Relaxed structures from a DFT study of these cases:
- the reaction W(CO)* + CO(g) → W(CO)2* at the added W atom (originally bonded to 4 W) on W(110) with an adatom
- the reaction W(CO)2* → W(CO)2(g) at the added W atom (originally bonded to 4 W) on W(110) with an adatom
- the reaction W* + 2 CO(g) → W(CO)2(g) at the added W atom (originally bonded to 4 W) on W(110) with an adatom
- the etch reaction W(s) + 2 CO(g) → W(CO)2(g) of bulk W (Im-3m)
- the added W atom (originally bonded to 4 W) carrying 1 CO on W(110) with an adatom
- the added W atom (originally bonded to 4 W) carrying 2 CO on W(110) with an adatom

They can include metastable forms and reference structures, such as a clean host or a free molecule. Learned potentials proposed many of the starting structures, and made any amorphous part.

A slab (2 C, 2 O and 76 W atoms), relaxed in r2SCAN+rVV10 with the first 25 atoms held:
80
Lattice="15.8066 0 0 7.9033 11.1769 0 0 0 25" pbc="T T F"
W 0 0 6
W 3.161 0 6
W 6.323 0 6
W 9.484 0 6
W 12.645 0 6
W 1.581 2.235 6
W 4.742 2.235 6
W 7.903 2.235 6
W 11.065 2.235 6
W 14.226 2.235 6
W 3.161 4.471 6
W 6.323 4.471 6
W 9.484 4.471 6
W 12.645 4.471 6
W 15.807 4.471 6
W 4.742 6.706 6
W 7.903 6.706 6
W 11.065 6.706 6
W 14.226 6.706 6
W 17.387 6.706 6
W 6.323 8.941 6
W 9.484 8.941 6
W 12.645 8.941 6
W 15.807 8.941 6
W 18.968 8.941 6
W 6.306 2.228 8.148
W 7.874 4.459 8.148
W 15.822 6.714 8.148
W 7.9 0.01 8.193
W 11.059 -0.001 8.17
W 3.155 2.235 8.172
W 9.478 2.235 8.178
W 12.661 2.231 8.153
W 15.815 2.226 8.17
W 4.733 4.474 8.175
W 11.066 4.471 8.151
W 14.254 4.483 8.15
W 17.396 4.468 8.175
W 6.317 6.715 8.171
W 9.472 6.709 8.158
W 12.651 6.706 8.182
W 18.973 6.707 8.172
W 7.903 8.948 8.165
W 11.071 8.942 8.169
W 14.231 8.932 8.193
W 17.381 8.95 8.177
W 20.547 8.943 8.17
W 9.486 11.175 8.171
W 12.652 11.17 8.175
W 22.132 11.17 8.165
W 1.591 2.226 10.345
W 4.768 2.234 10.329
W 11.113 2.204 10.345
W 14.246 2.199 10.321
W 3.162 4.471 10.345
W 6.325 4.476 10.312
W 15.804 4.465 10.311
W 7.882 6.739 10.325
W 11.023 6.74 10.349
W 17.361 6.708 10.33
W 20.539 6.716 10.347
W 22.124 8.946 10.348
W 9.475 8.96 10.342
W 18.961 8.95 10.337
W 7.911 11.172 10.348
W 11.071 11.17 10.337
W 20.558 11.155 10.341
W 12.659 4.422 10.378
W 9.469 4.512 10.37
W 15.798 8.946 10.352
W 12.634 8.956 10.372
W 14.236 11.174 10.352
W 17.401 11.173 10.382
W 7.925 2.26 10.455
W 14.196 6.682 10.464
C 9.5 2.651 11.764
C 12.645 6.252 11.773
W 11.051 4.464 12.344
O 10.156 2.826 12.947
O 11.91 6.14 12.914

A slab (2 C, 2 O and 76 W atoms), relaxed in r2SCAN+rVV10 with the first 25 atoms held:
80
Lattice="15.8066 0 0 7.9033 11.1769 0 0 0 25" pbc="T T F"
W 0 0 6
W 3.161 0 6
W 6.323 0 6
W 9.484 0 6
W 12.645 0 6
W 1.581 2.235 6
W 4.742 2.235 6
W 7.903 2.235 6
W 11.065 2.235 6
W 14.226 2.235 6
W 3.161 4.471 6
W 6.323 4.471 6
W 9.484 4.471 6
W 12.645 4.471 6
W 15.807 4.471 6
W 4.742 6.706 6
W 7.903 6.706 6
W 11.065 6.706 6
W 14.226 6.706 6
W 17.387 6.706 6
W 6.323 8.941 6
W 9.484 8.941 6
W 12.645 8.941 6
W 15.807 8.941 6
W 18.968 8.941 6
W 14.258 4.482 8.142
W 9.464 6.713 8.146
W 15.826 6.713 8.146
W 1.582 0.001 8.169
W 7.899 0.009 8.191
W 11.06 -0.001 8.169
W 3.159 2.234 8.172
W 6.313 2.225 8.151
W 9.481 2.236 8.191
W 12.653 2.233 8.168
W 15.81 2.226 8.173
W 4.737 4.472 8.175
W 7.877 4.457 8.154
W 11.056 4.468 8.155
W 17.399 4.467 8.175
W 6.314 6.715 8.167
W 12.65 6.706 8.175
W 18.976 6.706 8.172
W 11.071 8.943 8.172
W 14.228 8.931 8.193
W 17.382 8.944 8.169
W 20.546 8.943 8.171
W 7.9 8.951 8.163
W 12.653 11.168 8.179
W 22.128 11.172 8.167
W 1.592 2.224 10.349
W 4.768 2.233 10.33
W 14.247 2.208 10.33
W 12.664 4.434 10.348
W 3.16 4.468 10.345
W 6.324 4.479 10.307
W 15.807 4.462 10.31
W 11.013 6.738 10.35
W 17.362 6.707 10.328
W 20.538 6.713 10.343
W 7.885 6.752 10.318
W 18.965 8.939 10.34
W 22.119 8.949 10.349
W 9.477 8.97 10.34
W 17.393 11.129 10.348
W 7.907 11.174 10.349
W 11.074 11.169 10.338
W 20.555 11.162 10.343
W 11.084 2.182 10.381
W 9.469 4.547 10.395
W 14.215 6.681 10.442
W 12.632 8.939 10.391
W 15.791 8.938 10.356
W 14.233 11.173 10.354
W 7.957 2.253 10.478
C 9.458 2.819 11.782
C 12.622 6.321 11.759
W 11.145 4.488 12.328
O 10.411 2.688 12.752
O 12.103 6.061 12.995

A slab (2 C, 2 O and 76 W atoms), relaxed in r2SCAN+rVV10 with the first 25 atoms held:
80
Lattice="15.8066 0 0 7.9033 11.1769 0 0 0 25" pbc="T T F"
W 0 0 6
W 3.161 0 6
W 6.323 0 6
W 9.484 0 6
W 12.645 0 6
W 1.581 2.235 6
W 4.742 2.235 6
W 7.903 2.235 6
W 11.065 2.235 6
W 14.226 2.235 6
W 3.161 4.471 6
W 6.323 4.471 6
W 9.484 4.471 6
W 12.645 4.471 6
W 15.807 4.471 6
W 4.742 6.706 6
W 7.903 6.706 6
W 11.065 6.706 6
W 14.226 6.706 6
W 17.387 6.706 6
W 6.323 8.941 6
W 9.484 8.941 6
W 12.645 8.941 6
W 15.807 8.941 6
W 18.968 8.941 6
W 6.301 2.228 8.147
W 12.667 2.228 8.139
W 7.865 4.459 8.143
W 11.063 4.472 8.143
W 1.583 -0.001 8.17
W 7.898 0.01 8.191
W 11.057 0.001 8.174
W 3.152 2.236 8.172
W 9.475 2.233 8.17
W 15.816 2.228 8.167
W 4.729 4.475 8.174
W 14.252 4.49 8.154
W 17.393 4.471 8.175
W 6.316 6.718 8.171
W 9.474 6.713 8.165
W 12.653 6.703 8.187
W 15.819 6.71 8.152
W 18.973 6.711 8.174
W 7.902 8.946 8.165
W 11.07 8.94 8.172
W 14.23 8.918 8.196
W 20.544 8.944 8.17
W 17.379 8.952 8.181
W 12.651 11.171 8.169
W 22.133 11.169 8.164
W 3.165 0.008 10.343
W 1.591 2.223 10.342
W 4.771 2.233 10.33
W 14.24 2.199 10.314
W 12.651 4.406 10.331
W 6.322 4.484 10.307
W 9.452 4.515 10.333
W 15.805 4.48 10.3
W 18.963 4.475 10.339
W 7.889 6.739 10.33
W 17.363 6.71 10.334
W 20.532 6.722 10.347
W 15.805 8.947 10.34
W 22.123 8.946 10.348
W 9.48 8.956 10.336
W 12.626 8.979 10.342
W 18.955 8.952 10.338
W 7.913 11.167 10.348
W 20.553 11.158 10.338
W 6.337 0.009 10.355
W 9.496 0.013 10.398
W 11.114 2.215 10.359
W 7.918 2.264 10.444
W 11.039 6.727 10.398
W 14.187 6.684 10.563
C 9.497 2.588 11.788
C 12.381 5.912 12.041
W 11.021 4.429 12.285
O 13.414 6.648 12.441
O 9.917 2.913 13.018

A slab (2 C, 2 O and 76 W atoms), relaxed in r2SCAN+rVV10 with the first 25 atoms held:
80
Lattice="15.8066 0 0 7.9033 11.1769 0 0 0 25" pbc="T T F"
W 0 0 6
W 3.161 0 6
W 6.323 0 6
W 9.484 0 6
W 12.645 0 6
W 1.581 2.235 6
W 4.742 2.235 6
W 7.903 2.235 6
W 11.065 2.235 6
W 14.226 2.235 6
W 3.161 4.471 6
W 6.323 4.471 6
W 9.484 4.471 6
W 12.645 4.471 6
W 15.807 4.471 6
W 4.742 6.706 6
W 7.903 6.706 6
W 11.065 6.706 6
W 14.226 6.706 6
W 17.387 6.706 6
W 6.323 8.941 6
W 9.484 8.941 6
W 12.645 8.941 6
W 15.807 8.941 6
W 18.968 8.941 6
W 7.879 4.477 8.145
W 14.256 4.492 8.146
W 1.578 0.004 8.166
W 4.749 0.003 8.164
W 11.062 0.008 8.185
W 3.162 2.237 8.175
W 6.327 2.235 8.17
W 9.477 2.243 8.18
W 12.659 2.235 8.151
W 15.808 2.231 8.166
W 4.735 4.471 8.174
W 11.055 4.461 8.159
W 17.398 4.469 8.172
W 6.316 6.715 8.173
W 9.465 6.709 8.159
W 12.655 6.699 8.176
W 15.821 6.709 8.15
W 18.974 6.707 8.172
W 7.904 8.946 8.168
W 11.065 8.938 8.176
W 14.227 8.921 8.19
W 17.382 8.943 8.169
W 20.548 8.942 8.167
W 15.81 11.175 8.169
W 22.126 11.171 8.163
W 3.163 0.015 10.343
W 6.312 0.004 10.349
W 1.595 2.226 10.348
W 4.732 2.234 10.342
W 7.88 2.231 10.318
W 14.252 2.208 10.313
W 12.664 4.4 10.314
W 6.331 4.478 10.318
W 15.811 4.479 10.297
W 18.962 4.474 10.343
W 7.9 6.736 10.333
W 17.366 6.716 10.328
W 20.543 6.71 10.34
W 15.803 8.945 10.334
W 18.965 8.945 10.337
W 9.479 8.967 10.341
W 12.626 8.998 10.331
W 22.123 8.95 10.35
W 7.917 11.172 10.341
W 20.552 11.153 10.343
W 9.489 4.506 10.392
W 11.054 6.742 10.391
W 17.369 11.148 10.357
W 11.067 2.182 10.532
W 14.183 6.681 10.559
C 12.41 6.041 11.888
W 11.132 4.46 12.31
O 13.517 6.61 12.438
C 10.826 2.28 12.465
O 10.69 2.78 13.587

A slab (2 C, 2 O and 76 W atoms), relaxed in r2SCAN+rVV10 with the first 25 atoms held:
80
Lattice="15.8066 0 0 7.9033 11.1769 0 0 0 25" pbc="T T F"
W 0 0 6
W 3.161 0 6
W 6.323 0 6
W 9.484 0 6
W 12.645 0 6
W 1.581 2.235 6
W 4.742 2.235 6
W 7.903 2.235 6
W 11.065 2.235 6
W 14.226 2.235 6
W 3.161 4.471 6
W 6.323 4.471 6
W 9.484 4.471 6
W 12.645 4.471 6
W 15.807 4.471 6
W 4.742 6.706 6
W 7.903 6.706 6
W 11.065 6.706 6
W 14.226 6.706 6
W 17.387 6.706 6
W 6.323 8.941 6
W 9.484 8.941 6
W 12.645 8.941 6
W 15.807 8.941 6
W 18.968 8.941 6
W 15.822 2.231 8.145
W 11.045 4.471 8.149
W 15.822 6.71 8.145
W 1.578 0 8.168
W 4.743 0 8.167
W 11.061 0.003 8.177
W 14.228 0.016 8.185
W 3.165 2.236 8.17
W 6.316 2.233 8.172
W 9.463 2.235 8.161
W 12.656 2.238 8.174
W 4.732 4.471 8.173
W 7.882 4.471 8.156
W 14.261 4.471 8.15
W 17.4 4.471 8.17
W 6.316 6.709 8.172
W 9.463 6.707 8.16
W 12.656 6.704 8.174
W 18.971 6.706 8.17
W 7.901 8.944 8.167
W 11.061 8.939 8.177
W 14.228 8.925 8.185
W 17.384 8.941 8.168
W 20.55 8.941 8.167
W 15.804 11.175 8.167
W 3.159 0.016 10.343
W 15.803 0.001 10.333
W 1.57 2.222 10.328
W 4.744 2.23 10.341
W 7.91 2.227 10.332
W 3.166 4.471 10.335
W 6.346 4.471 10.326
W 12.665 4.471 10.301
W 15.811 4.471 10.281
W 7.91 6.715 10.332
W 17.376 6.719 10.328
W 20.55 6.712 10.341
W 15.803 8.941 10.333
W 18.965 8.926 10.343
W 9.475 8.953 10.346
W 12.623 9.011 10.325
W 20.526 11.108 10.325
W 17.379 11.166 10.346
W 6.321 0.001 10.355
W 11.049 2.2 10.407
W 9.497 4.471 10.404
W 11.048 6.742 10.408
W 6.321 8.941 10.355
W 14.206 2.236 10.52
W 14.206 6.705 10.521
C 12.426 2.804 11.897
C 12.426 6.138 11.897
W 11.26 4.471 12.311
O 13.55 2.306 12.439
O 13.55 6.636 12.439

A molecule (2 C, 2 O and 1 W atoms), relaxed in r2SCAN+rVV10:
5
pbc="F F F"
W -0.584 -1.306 -0.24
C 0.63 -0.542 0.949
O 1.391 -0.04 1.686
C -0.692 0.402 -0.974
O -0.745 1.486 -1.421

A molecule (2 C, 2 O and 1 W atoms, net moment 4 μB), relaxed in r2SCAN+rVV10:
5
pbc="F F F"
W 0.024 -0.062 0.071
C 1.529 -0.733 -1.144
O 2.367 -1.093 -1.845
C -1.523 0.718 1.161
O -2.397 1.171 1.756

A molecule (2 C, 2 O and 1 W atoms, net moment 4 μB), relaxed in r2SCAN+rVV10:
5
pbc="F F F"
W 0.184 -0.536 -0.049
C -1.351 -0.663 1.258
O -2.243 -0.564 1.982
C 1.403 0.513 -1.271
O 2.008 1.251 -1.92

A molecule (2 C, 2 O and 1 W atoms, net moment 2 μB), relaxed in r2SCAN+rVV10:
5
pbc="F F F"
W -0.624 -1.402 -0.256
C 0.593 -0.514 0.877
O 1.339 0.074 1.554
C -0.659 0.368 -0.903
O -0.649 1.474 -1.272
